DFT results

crystal	symmetry	system	method	remark	result
β-tungstia	Pbcn	O-site S (S_O), 8d: 0.22, 0.49, 0.01	r2SCAN with HSE06 band edges	further charges may be stable	(0/+4) defect level below the bottom of the conduction band 0.41 eV
tetragonal dizinc titanate	-	H interstitial (H_i)	DD-RSH-CAM	-	(0/+1) defect level below the bottom of the conduction band 1.12 eV; (-1/0) defect level below the bottom of the conduction band 0.12 eV
Ca2VO4Cl	Pbcm	La on Ca's site, site 4d at 0.36 0.53 0.25	r2SCAN with HSE06 band edges	further charges may be stable	(0/+1) defect level below the bottom of the conduction band 0.91 eV
VK3O3S	P21/m	vacancy on the vanadium sublattice (v_V)	DD-RSH-CAM	further charges may be stable	(0/+1) defect level below the bottom of the conduction band 2.69 eV
barium aluminum niobate	Fm-3m	O-site N (N_O)	r2SCAN with HSE06 band edges	-	(-1/0) defect level below the bottom of the conduction band 2.76 eV
silver(I) permanganate	P21/c	Ag-site Cd (Cd_Ag)	r2SCAN with HSE06 band edges	further charges may be stable	(0/+1) defect level below the bottom of the conduction band 0.18 eV
Ti4Ag2O9	C2/m	H interstitial (H_i)	DD-RSH-CAM	-	(-1/0) defect level below the bottom of the conduction band 0.22 eV
Bi14Mo5O36	C2	O vacancy, site 4c at 0.12 0.78 0.02	HSE06	further charges may be stable	(0/+1) defect level below the bottom of the conduction band 0.60 eV
YAG (Y3Al5O12)	Ia-3d	Ti on Al's site, site 16a at 0 0 0	DD-RSH-CAM	this method failed its lab check on such levels	(-1/0) defect level below the bottom of the conduction band 0.77 eV
Nb2O5	P1	F on O's site, site 1a at 0.86 0.31 0.41	r2SCAN with HSE06 band edges	further charges may be stable	(0/+1) defect level below the bottom of the conduction band 0.38 eV
TiGeO4	Cmmm	Ge interstitial (Ge_i)	DD-RSH-CAM	-	(+3/+4) defect level below the bottom of the conduction band 0.58 eV
ordered Hg0.5Cd0.5O	R-3m	Hg interstitial (Hg_i)	r2SCAN with HSE06 band edges	further charges may be stable	(0/+2) defect level below the bottom of the conduction band 0.60 eV
In–O glass (40 at.% In and 60 at.% O)	-	In-site P (P_In), average over sites	HSE06	this method failed its lab check; a learned potential made the glass; only 1 of 6 sites gave a value	(0/+2) defect level below the bottom of the conduction band -0.72 eV
gallium orthoniobate	C2/m	O-site F (F_O), atomic position 4i: 0.14, 0, 0.02	r2SCAN with HSE06 band edges	further charges may be stable	(0/+1) defect level below the bottom of the conduction band 0.88 eV
tetragonal barium metatitanate	-	H interstitial (H_i)	DD-RSH-CAM	By its imaginary polar vibration the perfect crystal would distort at 0 K, and these numbers are for the undistorted form	(0/+1) defect level below the bottom of the conduction band 0.62 eV
HfTi3O8	P-1	interstitial Ti	DD-RSH-CAM	-	(+2/+3) defect level below the bottom of the conduction band 1.06 eV
Nb2O14S3	Pna21	O-site Cl (Cl_O), 4a (0.12, 0.65, 0.23)	r2SCAN with HSE06 band edges	-	(0/+1) defect level below the bottom of the conduction band 1.13 eV
HfSiO4	I41/amd	Ta on Si's site	r2SCAN with HSE06 band edges	further charges may be stable	(-3/-2) defect level below the bottom of the conduction band 0.45 eV
monoclinic lanthanum dititanate	-	H interstitial (H_i)	DD-RSH-CAM	-	(-1/0) defect level below the bottom of the conduction band 0.68 eV
holmium orthotantalate	C2/c	vacancy on the O sublattice (V_O), 8f (0.24, 0.47, 0.21)	DD-RSH-CAM	4f levels left out	(-2/-1) defect level below the bottom of the conduction band 0.63 eV
ZnZrNb2O8	P2	Nb on Zr's site	r2SCAN with HSE06 band edges	-	(0/+1) defect level below the bottom of the conduction band 0.91 eV; (-1/0) defect level below the bottom of the conduction band 0.62 eV
Ba3SrTi4O12	I4mm	O vacancy, site 8c at 0.25 0.25 0.48	DD-RSH-CAM	further charges may be stable; By its imaginary polar vibration the perfect crystal would distort at 0 K, and these numbers are for the undistorted form	(+1/+2) defect level below the bottom of the conduction band 0.70 eV
bismuth orthogermanate	I-43d	Ge interstitial (Ge_i)	r2SCAN with HSE06 band edges	-	(-4/-3) defect level below the bottom of the conduction band 0.60 eV
PdLaSbO6	P312	Sb-site Fe (Fe_Sb)	r2SCAN with HSE06 band edges	-	(-2/-1) defect level below the bottom of the conduction band 0.83 eV
Ba4Nb2O9	P63/m	Cl on O's site, site 12i at 0.11 0.36 0.61	r2SCAN with HSE06 band edges	-	(0/+1) defect level below the bottom of the conduction band 1.25 eV; (-1/0) defect level below the bottom of the conduction band 0.87 eV
M-yttrium orthotantalate	C2/c	Ta antisite on the Y site (Ta_Y)	r2SCAN with HSE06 band edges	-	(-1/0) defect level below the bottom of the conduction band 0.48 eV
PbAs2O6	P-31m	Pb interstitial (Pb_i)	r2SCAN with HSE06 band edges	further charges may be stable	(0/+1) defect level below the bottom of the conduction band 0.68 eV
reidite (zirconium(IV) silicate)	-	Zr-site Nb (Nb_Zr)	r2SCAN with HSE06 band edges	-	(-1/0) defect level below the bottom of the conduction band 0.80 eV
cubic BaSnO3	Pm-3m	interstitial Sn	r2SCAN with HSE06 band edges	further charges may be stable	(+3/+4) defect level below the bottom of the conduction band 0.86 eV; (+1/+2) defect level above the top of the valence band 2.48 eV
Ca2Ge7O16	P-4b2	O-site Cl (Cl_O), atomic position 8i: 0.07, 0.86, 0.34	r2SCAN with HSE06 band edges	-	(-1/+1) defect level below the bottom of the conduction band 0.79 eV
ZnAu2F8	P21/c	Au on Zn's site	r2SCAN with HSE06 band edges	-	(-1/0) defect level below the bottom of the conduction band 0.60 eV
Sr3ScP3	P21/c	interstitial Sc	HSE06	further charges may be stable	(+1/+2) defect level below the bottom of the conduction band 0.51 eV